DFT results

| compound | system | theory | remark | result |
|---|---|---|---|---|
| amorphous SiO2 with 4.1 OH/nm² | Mo(CO)6 adsorbed on a full inhibitor layer of octylphosphonic acid (bound by OctPO3H2 + OH* → PC8H18O3* + H2O; 4.1 per nm²), less one molecule per cell,, 1.45 nm² periodic slab model | transition-state theory on optB88-vdW//r2SCAN+rVV10 | not checked against measurements; one patch of a glass that a learned potential made; the reference layer relaxed to a lower form; the slab has a lower form; with estimated vibrations | kB T² d ln k_des/dT for molecular desorption at 250 °C 0.59 eV; log10(k_des/s⁻¹) for molecular desorption at 150 °C 9.4; log10(k_des/s⁻¹) for molecular desorption at 250 °C 10.7; log10(k_des/s⁻¹) for molecular desorption at 350 °C 11.6 |
| amorphous HfO2 with 6.7 OH/nm² | octylphosphonic acid adsorbed, 2.39 nm² periodic slab model | transition-state theory on ωB97M-V//r2SCAN+rVV10 | not checked against measurements; one patch of a glass that a learned potential made | kB T² d ln k_des/dT for molecular desorption at 250 °C 2.30 eV; log10(k_des/s⁻¹) for molecular desorption at 150 °C -5.2; log10(k_des/s⁻¹) for molecular desorption at 250 °C 0.1; log10(k_des/s⁻¹) for molecular desorption at 350 °C 3.6; log10(k_des/s⁻¹) for molecular desorption at 450 °C 6.2 |
| amorphous WO3 with 4.1 OH per nm² (a model of tungsten's native oxide) | MoO2Cl2 adsorbed on a full inhibitor layer of trimethoxy(propyl)silane (bound by Si(nPr)(OMe)3 + H* → SiC5H13O2* + CH4O; 2.0 per nm²), 1.46 nm² cell | HSE06-D3(BJ)//r2SCAN+rVV10 | not checked against measurements; one patch of a glass that a learned potential made | adsorption energy for molecular (undissociated) adsorption, negative if favorable -0.74 eV |
| amorphous Ta2O5 with 4.7 OH per nm², carrying the product of O-H* + MoOF4 → O-MoOF3* + HF | H2 adsorbed, 1.27 nm² cell, gas at 10 Pa | transition-state theory on r2SCAN+rVV10 | not checked against measurements; one patch of a glass that a learned potential made; the precursor's own reaction is doubtful; the slab has a lower form | log10 θeq of the intact molecule at 250 °C, neglecting reactions -7.2 |